Simulation summary

Crystal	Space group	Theory	Remark	K0 [GPa]
Fr₂AgCl₅	#123	HSE06	doubtful: it relaxed to a cell whose proportions differ from the given one's by over 8%	10